Relaxed structures from a DFT study of OH adsorbed on Rh(211) precovered with 1.7 hfac per nm²

They can include metastable forms and reference structures, such as a clean host or a free molecule. Learned potentials proposed many of the starting structures, and made any amorphous part.

A slab (C15F18H4O7Rh120), relaxed in rev-vdW-DF2 with the first 60 atoms held:
164
Lattice="13.4753 0 0 -2.6951 13.2031 0 0 0 27.5" pbc="T T F"
Rh 6.738 0 6
Rh -0.27 1.32 6
Rh 6.199 2.641 6
Rh -0.808 3.961 6
Rh 5.66 5.281 6
Rh -1.347 6.601 6
Rh 5.121 7.922 6
Rh -1.887 9.242 6
Rh 4.582 10.562 6
Rh -2.426 11.883 6
Rh 2.156 0.44 6.778
Rh 8.624 1.76 6.778
Rh 1.617 3.081 6.778
Rh 8.085 4.401 6.778
Rh 1.078 5.721 6.778
Rh 7.546 7.042 6.778
Rh 0.539 8.362 6.778
Rh 7.007 9.682 6.778
Rh 0 11.002 6.778
Rh 6.468 12.323 6.778
Rh 11.05 0.88 7.556
Rh 4.043 2.2 7.556
Rh 10.511 3.521 7.556
Rh 3.504 4.841 7.556
Rh 9.972 6.161 7.556
Rh 2.965 7.482 7.556
Rh 9.433 8.802 7.556
Rh 2.426 10.122 7.556
Rh 8.894 11.443 7.556
Rh 1.887 12.763 7.556
Rh 0 0 8.334
Rh 6.468 1.32 8.334
Rh -0.539 2.641 8.334
Rh 5.929 3.961 8.334
Rh -1.078 5.281 8.334
Rh 5.39 6.601 8.334
Rh -1.617 7.922 8.334
Rh 4.851 9.242 8.334
Rh -2.156 10.562 8.334
Rh 4.312 11.883 8.334
Rh 8.894 0.44 9.112
Rh 1.887 1.76 9.112
Rh 8.355 3.081 9.112
Rh 1.347 4.401 9.112
Rh 7.816 5.721 9.112
Rh 0.808 7.042 9.112
Rh 7.277 8.362 9.112
Rh 0.27 9.682 9.112
Rh 6.738 11.002 9.112
Rh -0.269 12.323 9.112
Rh 4.312 0.88 9.89
Rh 10.78 2.2 9.89
Rh 3.773 3.521 9.89
Rh 10.241 4.841 9.89
Rh 3.234 6.161 9.89
Rh 9.702 7.482 9.89
Rh 2.695 8.802 9.89
Rh 9.163 10.122 9.89
Rh 2.156 11.443 9.89
Rh 8.624 12.763 9.89
Rh 13.189 1.32 10.646
Rh 12.109 6.597 10.646
Rh 5.097 7.916 10.646
Rh 4.562 10.562 10.645
Rh 6.717 0.001 10.653
Rh 6.171 2.636 10.663
Rh 12.644 3.956 10.654
Rh 5.642 5.273 10.652
Rh 11.569 9.239 10.653
Rh 11.022 11.876 10.652
Rh 2.127 0.437 11.404
Rh 8.598 1.761 11.401
Rh 1.591 3.083 11.427
Rh 8.066 4.394 11.393
Rh 1.051 5.712 11.417
Rh 7.521 7.036 11.401
Rh 0.524 8.354 11.386
Rh 6.982 9.677 11.402
Rh -0.024 11.001 11.396
Rh 6.451 12.318 11.39
Rh 11.05 0.879 12.178
Rh 10.518 3.526 12.238
Rh 3.504 4.827 12.195
Rh 9.975 6.162 12.183
Rh 2.974 7.486 12.219
Rh 9.437 8.804 12.209
Rh 2.43 10.124 12.176
Rh 8.892 11.43 12.239
Rh 1.89 12.767 12.216
Rh 4.046 2.187 12.251
Rh 6.478 1.329 13.035
Rh -0.538 2.642 13.015
Rh 5.941 3.956 13.029
Rh -1.079 5.292 13.005
Rh 5.402 6.602 13.013
Rh -1.601 7.92 13.01
Rh 4.849 9.251 13.005
Rh -2.143 10.554 13.028
Rh 4.325 11.891 13.007
Rh 10.765 13.194 13.015
Rh 8.855 0.433 13.682
Rh 1.855 1.723 13.689
Rh 8.369 3.086 13.706
Rh 7.785 5.705 13.682
Rh 0.826 7.069 13.689
Rh 7.237 8.371 13.688
Rh 0.238 9.668 13.678
Rh 6.723 11.012 13.694
Rh -0.315 12.319 13.69
Rh 1.323 4.414 13.75
Rh 3.247 6.165 14.441
Rh 4.265 0.849 14.478
Rh 10.758 2.193 14.472
Rh 3.711 3.503 14.521
Rh 10.207 4.841 14.487
Rh 9.648 7.455 14.457
Rh 2.658 8.814 14.466
Rh 9.139 10.124 14.465
Rh 2.118 11.415 14.457
Rh 8.592 12.75 14.467
O 0.821 4.284 15.806
O 11.276 0.915 16.001
O 10.624 5.559 16.323
C 10.42 6.872 16.336
O 3.169 9.495 16.282
C 2.954 10.803 16.31
H 12.17 1.086 16.364
C 3.896 4.525 16.43
O 3.529 5.793 16.38
F 5.319 11.105 16.437
O 4.082 0.482 16.549
C 2.953 3.406 16.547
F -0.687 7.12 16.506
C 9.034 7.352 16.513
O 8.915 9.778 16.513
C 1.566 11.274 16.506
C 1.526 3.615 16.593
F 6.195 5.157 16.576
F 11.611 8.955 16.65
F 4.094 12.904 16.641
H 8.356 6.533 16.782
H 0.902 10.449 16.797
C 11.615 7.632 16.936
C 4.142 11.578 16.901
F 5.722 3.062 17.005
C 8.581 8.647 16.951
C 1.172 12.553 17.043
H 3.318 2.55 17.121
C 5.263 4.33 17.109
F 0.572 1.574 17.327
F 6.293 8.268 17.413
C 0.729 2.891 17.703
F -0.49 3.411 17.86
C 7.453 8.642 18.012
F -0.938 12.098 18.02
F 4.148 11.43 18.249
F 11.59 7.513 18.287
C 0.319 12.511 18.33
F 5.17 4.624 18.427
F 7.281 9.849 18.561
F 2.935 0.513 18.913
F 1.37 2.905 18.881
F 7.715 7.752 18.996
F 0.832 11.636 19.219

A slab (C15F18H4O7Rh120), relaxed in rev-vdW-DF2 with the first 60 atoms held:
164
Lattice="13.4753 0 0 -2.6951 13.2031 0 0 0 27.5" pbc="T T F"
Rh 6.738 0 6
Rh -0.27 1.32 6
Rh 6.199 2.641 6
Rh -0.808 3.961 6
Rh 5.66 5.281 6
Rh -1.347 6.601 6
Rh 5.121 7.922 6
Rh -1.887 9.242 6
Rh 4.582 10.562 6
Rh -2.426 11.883 6
Rh 2.156 0.44 6.778
Rh 8.624 1.76 6.778
Rh 1.617 3.081 6.778
Rh 8.085 4.401 6.778
Rh 1.078 5.721 6.778
Rh 7.546 7.042 6.778
Rh 0.539 8.362 6.778
Rh 7.007 9.682 6.778
Rh 0 11.002 6.778
Rh 6.468 12.323 6.778
Rh 11.05 0.88 7.556
Rh 4.043 2.2 7.556
Rh 10.511 3.521 7.556
Rh 3.504 4.841 7.556
Rh 9.972 6.161 7.556
Rh 2.965 7.482 7.556
Rh 9.433 8.802 7.556
Rh 2.426 10.122 7.556
Rh 8.894 11.443 7.556
Rh 1.887 12.763 7.556
Rh 0 0 8.334
Rh 6.468 1.32 8.334
Rh -0.539 2.641 8.334
Rh 5.929 3.961 8.334
Rh -1.078 5.281 8.334
Rh 5.39 6.601 8.334
Rh -1.617 7.922 8.334
Rh 4.851 9.242 8.334
Rh -2.156 10.562 8.334
Rh 4.312 11.883 8.334
Rh 8.894 0.44 9.112
Rh 1.887 1.76 9.112
Rh 8.355 3.081 9.112
Rh 1.347 4.401 9.112
Rh 7.816 5.721 9.112
Rh 0.808 7.042 9.112
Rh 7.277 8.362 9.112
Rh 0.27 9.682 9.112
Rh 6.738 11.002 9.112
Rh -0.269 12.323 9.112
Rh 4.312 0.88 9.89
Rh 10.78 2.2 9.89
Rh 3.773 3.521 9.89
Rh 10.241 4.841 9.89
Rh 3.234 6.161 9.89
Rh 9.702 7.482 9.89
Rh 2.695 8.802 9.89
Rh 9.163 10.122 9.89
Rh 2.156 11.443 9.89
Rh 8.624 12.763 9.89
Rh 12.648 3.956 10.646
Rh 5.636 5.276 10.646
Rh 5.101 7.921 10.645
Rh 11.034 11.883 10.646
Rh 13.183 1.315 10.654
Rh 6.181 2.632 10.653
Rh 12.108 6.598 10.652
Rh 11.561 9.235 10.652
Rh 4.561 10.564 10.654
Rh 4.015 13.198 10.662
Rh 2.132 0.441 11.426
Rh 8.606 1.754 11.393
Rh 1.591 3.07 11.418
Rh 8.061 4.396 11.4
Rh 1.063 5.714 11.387
Rh 7.521 7.036 11.402
Rh 0.515 8.36 11.396
Rh 6.991 9.677 11.389
Rh -0.028 11 11.404
Rh 6.443 12.324 11.4
Rh 11.057 0.884 12.243
Rh 4.043 2.187 12.196
Rh 10.515 3.521 12.183
Rh 3.513 4.845 12.22
Rh 9.977 6.165 12.209
Rh 2.968 7.482 12.176
Rh 9.43 8.792 12.242
Rh 2.429 10.126 12.217
Rh 8.896 11.442 12.182
Rh 1.891 12.749 12.251
Rh 0.003 0.002 13.01
Rh 6.482 1.316 13.03
Rh -0.54 2.65 13.005
Rh 5.941 3.961 13.013
Rh -1.062 5.28 13.009
Rh 5.388 6.611 13.006
Rh -1.605 7.915 13.027
Rh 4.865 9.25 13.007
Rh 11.307 10.554 13.01
Rh 4.323 11.891 13.035
Rh 8.903 0.447 13.704
Rh 8.324 3.066 13.682
Rh 1.364 4.428 13.689
Rh 7.777 5.729 13.688
Rh 0.778 7.029 13.679
Rh 7.261 8.368 13.692
Rh 0.226 9.678 13.691
Rh 6.698 10.995 13.68
Rh -0.298 12.285 13.689
Rh 1.862 1.773 13.751
Rh 3.784 3.524 14.443
Rh 4.25 0.862 14.518
Rh 10.749 2.2 14.487
Rh 10.187 4.815 14.457
Rh 3.196 6.174 14.466
Rh 9.678 7.486 14.466
Rh 2.66 8.776 14.461
Rh 9.119 10.114 14.469
Rh 2.111 11.411 14.478
Rh 8.589 12.748 14.474
O 1.35 1.613 15.803
O 9.034 11.463 16.033
O 11.169 2.922 16.322
C 10.962 4.235 16.335
O 3.704 6.849 16.285
C 3.497 8.159 16.311
C 4.414 1.885 16.438
O 4.032 3.149 16.386
F 5.867 8.447 16.434
C 3.49 0.753 16.538
F -0.146 4.488 16.508
C 9.575 4.711 16.514
O 9.45 7.137 16.514
C 2.115 8.645 16.507
C 2.056 0.931 16.577
F 6.705 2.544 16.578
F 12.149 6.322 16.642
O 1.953 11.055 16.553
H 8.261 11.305 16.61
F 4.655 10.253 16.651
H 8.9 3.89 16.782
H 1.442 7.829 16.803
C 12.155 4.999 16.934
C 9.115 6.005 16.948
C 4.692 8.922 16.903
F 6.259 0.445 17.011
C 5.784 1.708 17.114
C 1.751 9.928 17.061
H 1.17 13.099 17.104
F -1.405 12.034 17.334
F 6.82 5.634 17.386
C 1.278 0.151 17.664
F 0.009 0.555 17.753
C 7.977 5.996 17.998
F -0.284 9.431 18.169
F 12.129 4.886 18.286
F 4.704 8.769 18.25
F 5.69 2.002 18.432
C 0.972 9.893 18.396
F 7.807 7.201 18.554
F 1.864 0.286 18.873
F 8.223 5.098 18.979
F 0.891 11.106 18.959
F 1.569 9.054 19.27

A slab (C15F18H4O7Rh120), relaxed in rev-vdW-DF2 with the first 60 atoms held:
164
Lattice="13.4753 0 0 -2.6951 13.2031 0 0 0 27.5" pbc="T T F"
Rh 6.738 0 6
Rh -0.27 1.32 6
Rh 6.199 2.641 6
Rh -0.808 3.961 6
Rh 5.66 5.281 6
Rh -1.347 6.601 6
Rh 5.121 7.922 6
Rh -1.887 9.242 6
Rh 4.582 10.562 6
Rh -2.426 11.883 6
Rh 2.156 0.44 6.778
Rh 8.624 1.76 6.778
Rh 1.617 3.081 6.778
Rh 8.085 4.401 6.778
Rh 1.078 5.721 6.778
Rh 7.546 7.042 6.778
Rh 0.539 8.362 6.778
Rh 7.007 9.682 6.778
Rh 0 11.002 6.778
Rh 6.468 12.323 6.778
Rh 11.05 0.88 7.556
Rh 4.043 2.2 7.556
Rh 10.511 3.521 7.556
Rh 3.504 4.841 7.556
Rh 9.972 6.161 7.556
Rh 2.965 7.482 7.556
Rh 9.433 8.802 7.556
Rh 2.426 10.122 7.556
Rh 8.894 11.443 7.556
Rh 1.887 12.763 7.556
Rh 0 0 8.334
Rh 6.468 1.32 8.334
Rh -0.539 2.641 8.334
Rh 5.929 3.961 8.334
Rh -1.078 5.281 8.334
Rh 5.39 6.601 8.334
Rh -1.617 7.922 8.334
Rh 4.851 9.242 8.334
Rh -2.156 10.562 8.334
Rh 4.312 11.883 8.334
Rh 8.894 0.44 9.112
Rh 1.887 1.76 9.112
Rh 8.355 3.081 9.112
Rh 1.347 4.401 9.112
Rh 7.816 5.721 9.112
Rh 0.808 7.042 9.112
Rh 7.277 8.362 9.112
Rh 0.27 9.682 9.112
Rh 6.738 11.002 9.112
Rh -0.269 12.323 9.112
Rh 4.312 0.88 9.89
Rh 10.78 2.2 9.89
Rh 3.773 3.521 9.89
Rh 10.241 4.841 9.89
Rh 3.234 6.161 9.89
Rh 9.702 7.482 9.89
Rh 2.695 8.802 9.89
Rh 9.163 10.122 9.89
Rh 2.156 11.443 9.89
Rh 8.624 12.763 9.89
Rh 6.181 2.64 10.646
Rh 5.101 7.918 10.646
Rh 11.565 9.237 10.646
Rh 11.03 11.882 10.645
Rh 13.185 1.322 10.653
Rh 12.639 3.956 10.663
Rh 5.637 5.276 10.654
Rh 12.11 6.593 10.652
Rh 4.562 10.559 10.653
Rh 4.015 13.196 10.652
Rh 2.139 0.435 11.39
Rh 8.595 1.758 11.404
Rh 1.591 3.081 11.402
Rh 8.059 4.403 11.427
Rh 1.059 5.715 11.393
Rh 7.52 7.032 11.416
Rh 0.513 8.357 11.401
Rh 6.993 9.674 11.386
Rh -0.025 10.997 11.402
Rh 6.444 12.321 11.396
Rh 11.053 0.885 12.216
Rh 4.043 2.199 12.178
Rh 3.51 4.847 12.238
Rh 9.973 6.148 12.195
Rh 2.968 7.482 12.183
Rh 9.442 8.806 12.218
Rh 2.43 10.125 12.209
Rh 8.898 11.444 12.175
Rh 1.885 12.751 12.239
Rh 10.514 3.507 12.252
Rh 0.013 0.008 13.007
Rh 6.453 1.311 13.015
Rh -0.53 2.649 13.035
Rh 5.93 3.962 13.015
Rh -1.066 5.276 13.029
Rh 5.389 6.612 13.005
Rh -1.605 7.923 13.013
Rh 4.867 9.24 13.01
Rh -2.158 10.572 13.005
Rh 4.325 11.874 13.027
Rh 8.848 0.436 13.689
Rh 1.847 1.753 13.682
Rh 8.324 3.043 13.689
Rh 1.362 4.406 13.706
Rh 7.791 5.734 13.75
Rh 0.779 7.025 13.682
Rh 7.294 8.389 13.689
Rh 0.23 9.691 13.688
Rh 6.707 10.988 13.678
Rh -0.284 12.333 13.694
Rh 9.715 7.485 14.441
Rh 4.28 0.868 14.467
Rh 10.733 2.169 14.48
Rh 3.75 3.513 14.472
Rh 10.178 4.823 14.522
Rh 3.2 6.161 14.487
Rh 2.641 8.776 14.457
Rh 9.128 10.134 14.466
Rh 2.132 11.444 14.465
Rh 8.585 12.734 14.456
O 7.291 5.61 15.805
O 4.268 2.237 16.001
O 3.62 6.88 16.322
C 3.416 8.193 16.335
O 9.642 10.817 16.28
C 9.42 12.125 16.308
H 5.161 2.409 16.365
C 10.368 5.844 16.43
O 10.005 7.113 16.379
F -1.691 12.431 16.446
O 10.54 1.796 16.549
C 9.421 4.729 16.547
F 5.784 8.442 16.506
C 2.03 8.673 16.513
O 1.91 11.099 16.513
C 8.03 12.586 16.504
F 13.25 1.027 16.638
C 7.995 4.944 16.595
F -0.806 6.466 16.573
F 4.607 10.277 16.646
H 1.352 7.855 16.783
H 7.37 11.757 16.792
C 4.611 8.954 16.935
C 10.605 12.905 16.903
C 10.314 0.66 17.032
F 12.188 4.375 17.009
C 1.578 9.969 16.953
H 9.782 3.871 17.122
C 11.735 5.645 17.108
F 7.019 2.916 17.333
F -0.706 9.579 17.428
C 7.195 4.23 17.709
F 8.165 0.227 17.929
F 5.984 4.767 17.874
C 0.455 9.963 18.02
C 9.419 0.61 18.29
F 4.586 8.838 18.286
F 10.603 12.761 18.252
F 11.643 5.944 18.426
F 0.28 11.171 18.563
F 9.343 1.805 18.893
F 7.843 4.235 18.884
F 0.727 9.079 19.007
F 7.189 12.913 19.18
